Simulation summary

[r²SCAN+U shifted to the HSE06 gap] quadruple perovskite Cu₃Fe₄LuO₁₂: refractive index in the long-wavelength limit = 2.86, optical permittivity ε_opt = 8.16, real part of the complex refractive index at 589 nm = 4.19, energy at which direct absorption first reaches 1 per micrometre = 2.04 eV, calculated optical absorption onset relative to E_g = 0.00 eV, energy at which direct absorption first reaches 10 per micrometre = 2.17 eV
[r²SCAN shifted to the HSE06 gap] O₅V₂ (space group Fdd2): refractive index in the long-wavelength limit = 1.82, optical permittivity ε_opt = 3.32, real part of the complex refractive index at 589 nm = 1.88, birefringence Δn at long wavelengths = 0.037, birefringence at 589 nm = 0.032, V-number = 18 [measured: O5V2 (Pmmn): refractive index 2.42, electronic permittivity 4]
[r²SCAN+rVV10 shifted to the HSE06 gap] BiSbF8 (space group P21/m): refractive index in the long-wavelength limit = 1.60, optical permittivity ε_opt = 2.56, real part of the complex refractive index at 589 nm = 1.62, birefringence Δn at long wavelengths = 0.032, birefringence at 589 nm = 0.033, V-number = 49
[r²SCAN+U+rVV10 shifted to the HSE06 gap] Br₅Fr₂Ni (space group I4mm): refractive index in the long-wavelength limit = 2.39, optical permittivity ε_opt = 5.71, real part of the complex refractive index at 589 nm = 1.47, birefringence Δn at long wavelengths = 0.530, birefringence at 589 nm = 0.200, energy at which direct absorption first reaches 1 per micrometre = 1.06 eV
[r²SCAN shifted to the HSE06 gap] Ag₃Ca₂F₇ (space group Cmc2₁): refractive index in the long-wavelength limit = 1.60, optical permittivity ε_opt = 2.57, real part of the complex refractive index at 589 nm = 1.62, birefringence Δn at long wavelengths = 0.020, birefringence at 589 nm = 0.024, V-number = 43
[r²SCAN+U shifted to the HSE06 gap] MgMnCm₂O₆ (space group P2₁/c): refractive index in the long-wavelength limit = 2.22, optical permittivity ε_opt = 4.94, real part of the complex refractive index at 589 nm = 2.29, birefringence Δn at long wavelengths = 0.021, birefringence at 589 nm = 0.024, V-number = 24
[r²SCAN+rVV10 shifted to the HSE06 gap] C15H10KNO5 (space group P21): refractive index in the long-wavelength limit = 1.85, optical permittivity ε_opt = 3.44, real part of the complex refractive index at 589 nm = 1.95, birefringence Δn at long wavelengths = 0.452, birefringence at 589 nm = 0.555, V-number = 10
[r²SCAN shifted to the HSE06 gap] CuF₆Pd₂ (space group P4₂/mnm): refractive index in the long-wavelength limit = 1.80, optical permittivity ε_opt = 3.24, real part of the complex refractive index at 589 nm = 1.86, birefringence Δn at long wavelengths = 0.012, birefringence at 589 nm = 0.020, V-number = 16
[r²SCAN+rVV10 shifted to the HSE06 gap] CsHBrCl (space group Ima2): refractive index in the long-wavelength limit = 1.66, optical permittivity ε_opt = 2.75, real part of the complex refractive index at 589 nm = 1.68, birefringence Δn at long wavelengths = 0.095, birefringence at 589 nm = 0.103, V-number = 40
[r²SCAN shifted to the HSE06 gap] KN₇P₄ (space group Pnma): refractive index in the long-wavelength limit = 1.93, optical permittivity ε_opt = 3.74, real part of the complex refractive index at 589 nm = 1.96, birefringence Δn at long wavelengths = 0.038, birefringence at 589 nm = 0.041, V-number = 48
[r²SCAN shifted to the HSE06 gap] LiIrCdH6 (space group F-43m): refractive index in the long-wavelength limit = 2.17, optical permittivity ε_opt = 4.70, real part of the complex refractive index at 589 nm = 2.22, V-number = 31, energy at which direct absorption first reaches 1 per micrometre = 5.42 eV, calculated optical absorption onset relative to E_g = 1.00 eV
[r²SCAN shifted to the HSE06 gap] InSiP3 (space group Pnma): refractive index in the long-wavelength limit = 3.56, optical permittivity ε_opt = 12.7, real part of the complex refractive index at 589 nm = 4.32, birefringence Δn at long wavelengths = 0.194, birefringence at 589 nm = 0.367, energy at which direct absorption first reaches 1 per micrometre = 1.52 eV
[r²SCAN shifted to the HSE06 gap] CaCd₃O₄ (space group Cmmm): refractive index in the long-wavelength limit = 2.14, optical permittivity ε_opt = 4.58, real part of the complex refractive index at 589 nm = 2.25, birefringence Δn at long wavelengths = 0.006, birefringence at 589 nm = 0.006, energy at which direct absorption first reaches 1 per micrometre = 2.62 eV
[r²SCAN+rVV10 shifted to the HSE06 gap] Br₃Cl₄HK₈ (space group R-3m): refractive index in the long-wavelength limit = 1.58, optical permittivity ε_opt = 2.49, real part of the complex refractive index at 589 nm = 1.60, birefringence Δn at long wavelengths = 0.000, birefringence at 589 nm = 0.000, V-number = 36
[r²SCAN+rVV10 shifted to the HSE06 gap] Pb2NpS4 (space group Pbam): refractive index in the long-wavelength limit = 2.85, optical permittivity ε_opt = 8.15, real part of the complex refractive index at 589 nm = 3.17, birefringence Δn at long wavelengths = 0.164, birefringence at 589 nm = 0.308, energy at which direct absorption first reaches 1 per micrometre = 1.78 eV
[r²SCAN+rVV10 shifted to the HSE06 gap] C12H16FeN6O2S2 (space group P-1): refractive index in the long-wavelength limit = 1.90, optical permittivity ε_opt = 3.61, real part of the complex refractive index at 589 nm = 2.02, birefringence Δn at long wavelengths = 0.290, birefringence at 589 nm = 0.461, energy at which direct absorption first reaches 1 per micrometre = 2.59 eV